[RPBE//rev-vdW-DF2] HCOOH* → COOH* + H* on ethylbenzene-precovered Mo(321) (1.2 molecules/nm²), 1.67 nm² cell, PhEt: ethylbenzene (remark: not checked against measurements): ΔE of reaction with adsorbates at infinite separation = -0.62 eV
[RPBE//rev-vdW-DF2] dissociation of adsorbed MoI4 into MoI3* and I* on Si-terminated Mo5Si3(110) (remark: this method puts whole depositions too far uphill): ΔE of reaction with adsorbates at infinite separation = -2.15 eV
[optB88-vdW//rev-vdW-DF2] reaction Al(CH3CH(CH2)CH3)2(Me-amd)* → Al(CH3CH(CH2)CH3)(Me-amd)* + CH3CH(CH2)CH3* on Al/Cu-terminated η2-CuAl(001) (axes b < c < a), Me-amd: N,N'-dimethylacetamidinate (remark: this method puts whole depositions too far uphill): ΔE of reaction with adsorbates at infinite separation = -0.98 eV
[optB88-vdW//rev-vdW-DF2] the reaction CH4* → CH3* + H* on Si-terminated CoSi2(111) precovered with 5.4 CH3 per nm², 1.12 nm² cell (remark: not checked against measurements; the surface itself rearranges; the layer rearranges into a lower form than its reference): ΔE of reaction with adsorbates at infinite separation = -0.54 eV